| Formula | Space group | System | Method | Remark | Result |
|---|---|---|---|---|---|
| TiO2 (α-PbO2 prototype, 8 f.u.) with 1 Sc-for-Ti and 1 V-for-Ti substitutions | - | lowest arrangement found, stress-free, space group P1 | r2SCAN+rVV10 | not checked against measurements; the α-PbO2-type cell's phonons weren't tested | mean Ti–X distance (X = bonded atom) 1.936 angstrom; Ti effective coordination number 5.4; mean V–X distance (X = bonded atom) 1.790 angstrom; V effective coordination number 4.4; mean Sc–X distance (X = bonded atom) 2.079 angstrom; Sc effective coordination number 5.9 |
| OH/t-WSi2(112), Si-terminated surface | - | 1.24 nm² cell | rev-vdW-DF2 | the surface itself rearranges; at best metastable in rev-vdW-DF2; lies above a mixture of thinner and denser layers in rev-vdW-DF2 | WF at 12.9 per nm² 3.95 eV; average QTAIM (Bader) charge per adsorbate at 12.9 nm⁻² -0.81 e |
| surface step Al(CH3)2ClI* + ScI2* → Al(CH3)ClI* + Sc(CH3)I2* on the Al/Sc-terminated (111) face of Al3Sc | - | - | optB88-vdW//rev-vdW-DF2 | the same calculation in rev-vdW-DF2 missed its lab check; close to its periodic image, so may depend on the cell's size; the barrier may be too low, as DFT didn't follow the whole path; a lower minimum lies just before the saddle; only an estimate, as no saddle converged | Ea relative to separately adsorbed reactants 1.05 eV |
| dissociative ionization of gaseous Au(CO) by electron impact yielding Au⁺ + CO + 2 e⁻ | - | - | CCSD(T)//ωB97X-D3(BJ) | not checked against measurements | minimum energy thermochemically required for the reaction at 0 K 9.70 eV |
| θ-Al2O3 | C2/m | vacancy of Al next to interstitial H, in its lowest form at each charge | r2SCAN | not checked against measurements | relaxation volume for q = -1, EF at the VBM -2.9 Å3; relaxation volume of the defect with charge -1, electron chemical potential at the CBM -10.1 Å3 |
| the transition state of the gas-phase protolysis ScCl3 + N2H4 → Sc(NH2NH)Cl2 + HCl | - | singlet path | ωB97X-D3(BJ) | - | bond-breaking Sc···Cl distance 2.68 angstrom; breaking-bond Sc-Cl MBO 0.36; bond-breaking H···N distance 2.02 angstrom; breaking-bond H-N MBO 0.04; forming Sc–N bond length 2.01 angstrom; Mayer bond index for the forming Sc-N bond 1.21 |
| the gas-phase dissociation V(O)H3⁺ (rearranged) → V(O)H2 + H⁺ | - | - | ωB97M-V//ωB97X-D3(BJ) | not checked against measurements; unsure, as CCSD(T) disagrees; spin-contaminated; lacks the spin-orbit correction | dissociation energy at 0 K 8.41 eV |
| amorphous InGaZnO4 of low density (5.24 g/cm³) | - | O atom (bonded to 3 In; 2.79 Å from the defect) at an O vacancy holding one H (charge +1; as H on metal; the missing O was bonded to 2 In and 1 Ga; nearest metals In at 2.0 Å, Ga at 2.0 Å, In at 2.1 Å, Ga at 3.0 Å and In at 3.5 Å) | HSE06 on r2SCAN geometries | such values missed their lab check; a learned potential made the glass | C_Q(¹⁷O) 4.93 MHz |
| amorphous HfO2 layer between (001)-oriented TiN electrodes | - | N atom (bonded to 5 Ti at 2.12 to 2.23 Å and 1 Hf at 2.16 Å; 2.9 Å from the defect's centre; in the electrode's outer plane) at an N vacancy (in the electrode's outer plane) in a stack | r2SCAN ΔSCF | atoms' shifts narrowly missed their lab check; one small model of the interface; the stack has a lower, rebuilt form | N 1s BE (vs. EF, calibrated to one measured line) 397.45 eV; N 1s XPS peak shift on the binding-energy scale, measured from the mean position inside the defect-free electrode 0.32 eV |
| Ni(CH2CHCH2)(CH2CHCH)(a) → Ni(CH2CHCH2)(a) + CH2CHCH(a), NiAl(110), Al/Ni termination | - | - | optB88-vdW//rev-vdW-DF2 | this method puts whole depositions too far uphill | reaction energy E_rxn, non-interacting separate adsorbates 0.11 eV |
| diamond cubic silicon | - | point defect Ag_Si, net spin 2 μB at charge +1 and 1 μB at charge 0 | DD-r2SCAN | the spin is unsure; such values missed their lab check | luminescence band width at 0 K for capture of an electron by the defect with charge +1 0.09 eV; 0 K emission peak width (FWHM) for capture of a VBM hole by the 0 charge state 0.05 eV |
| clean AlN(10-10) | - | Si atom (bonded to 3 C and N) of intact adsorbed SiMe3(NMe2), coverage 1.08 per nm² | HSE06 ΔSCF on r2SCAN+rVV10 geometries | not checked against measurements; at best metastable, as a reacted form is lower | Si 2p3/2 binding energy minus that of Si coordinated by one N and 3 C in gas-phase N-(trimethylsilyl)dimethylamine 0.29 eV |
| amorphous solid Cu65Si35 | - | melt-quenched | PBEsol | a learned potential made the glass | mass density ρ 6.74 g/cm^3 |
| germanium-I | - | point defect Al_i, charge +1, no free-carrier scattering | PBEsol (partly with r2SCAN force constants) + T-matrix and Boltzmann transport | the same calculation in r2SCAN missed its lab check on dopants that give free carriers; from a small supercell, whose images affect the defect strongly; the host's gap nearly or wholly closes in this functional | phonon thermal conductivity at room temperature and a defect density of 1 × 10¹⁷ cm⁻³ 49.9 W/(m·K); lattice thermal conductivity at room temperature for a defect concentration of 1 × 10¹⁸ cm⁻³ 49.6 W/(m·K); phononic thermal conductivity at room temperature with 1 × 10¹⁹ defects per cubic centimetre 47.0 W/(m·K); κL at room temperature with 1 × 10²⁰ defects/cm³ 35.2 W/(m·K); phonon heat conductivity for 1 × 10²¹ defects per cubic centimeter at room temperature 17.7 W/(m·K) |
| Na-doped rocksalt Zn0.67Mg0.33O with 4.17% cation substitution and charge-compensating vacancies on 2.08% of the oxygen sites | - | stress-free, one quasi-random Zn30Mg16Na2O47 cell | r2SCAN+rVV10 | this method missed its lab check | energy relative to the wurtzite phase -19.9 meV per formula unit |
| Si(C3H2O4)(OH)4²⁻ ion in water solution | - | trigonal bipyramidal, singlet, ligand bound by 1 carboxyl O; ligand, in any protonation state: malonate | ωB97M-V/SMD//B3LYP-D4 with no outer waters | - | Si–O(carboxyl) Wiberg bond index 0.33; lowest Si–OH Wiberg bond index 0.61; largest Si–O(hydroxo) Wiberg bond index 0.72 |
| hexagonal S2SnTa | P63/mmc | r2SCAN structure | PBEsol | - | average Fermi velocity 8.99 ×10⁵ m/s |
| near-interface trivalent silicon (two Si back bonds, one O back bond), SiO2 on Si(001) | - | 1.2 Å into the Si from interface 1, total charge 0, reaction: Si• + NH3 → Si-NH2 + H | HSE06 | one path at one site in one model; the released atom ends up bonded, not free; an end point may not be fully relaxed; the path dips below its end; not checked against measurements | reaction energy, ΔE -0.19 eV |
| tetragonal (P42/nmc) ZrO2 doped with 6.25 at.% Si (cation basis) | - | clamped to the polar phase's (111) plane at -2% biaxial strain, in its own lowest orientation, one quasi-random Zr30Si2O64 cell | PBEsol | not checked against measurements | direction-averaged optical permittivity 5.41 |
| clean distorted cubic TaN(100) surface with an adsorbed Sn_4 cluster | - | lowest form found, unreacted with the surface | RPBE | the same calculation in r2SCAN+rVV10 missed its lab check; a soft, vacancy-free slab, unlike the real crystal | island binding energy per atom with respect to well-separated adatoms (> 0 if bound) 0.06 eV; detachment energy of one atom to an isolated adatom 0.22 eV; E_bind per atom, free-atom reference (positive = stable) 2.73 eV; fragmentation energy, N → 2 + 2 atoms, both fragments adsorbed 0.16 eV |
| alpha-quartz SiO2 | P3221 | As on Si's site next to interstitial O, charge 0, C1 symmetry, atom: the defect's O, with 1 As and 3 O as neighbours | r2SCAN | - | highest local vibrational mode (LVM) frequency with only this atom allowed to move 705 cm⁻¹; ν̃_E (intermediate-stiffness axis, all other atoms fixed) 293 cm⁻¹; Einstein-oscillator wavenumber ν̃_E for one atom vibrating along its axis of smallest force constant in an otherwise rigid lattice 179 cm⁻¹ |
| the gas-phase reaction WOF4(thf) → WOF4 + THF | - | thf: tetrahydrofuran | r2SCAN-D4//PBE0-D3(BJ) | this method missed its lab check | bond dissociation enthalpy at 298 K 95.2 kJ/mol |
| zincblende boron arsenide | - | Vac_B-Vac_As complex, in its lowest form at each charge | HSE06 | not checked against measurements | formation energy relative to the unstrained crystal at -1.5% hydrostatic volume strain, defect charge 0 -86 meV; formation energy relative to the unstrained crystal at +1.5% hydrostatic volume strain, defect charge 0 61 meV; formation energy relative to the unstrained crystal at -2% biaxial strain in the (001) plane, most stable orientation, defect charge 0 -280 meV; formation energy relative to the unstrained crystal at +2% biaxial strain in the (001) plane, most stable orientation, defect charge 0 29 meV; formation energy at -1% strain under [110] uniaxial stress relative to the unstrained crystal, charge state 0, energetically most favourable orientation -91 meV; formation energy at +1% strain under [110] uniaxial stress relative to the unstrained crystal, charge state 0, energetically most favourable orientation -6 meV |
| bare Cu(111) | - | ordered monolayer of the carboxylic acid C7H6O2 (R-COOH → RCOO* + ½ H2, R = phenyl), 3.64 molecules per nm², 1 per cell | optB88-vdW on rev-vdW-DF2 geometries | not checked against measurements; noisy by about 0.05 eV | surface work function prior to functionalisation 5.08 eV |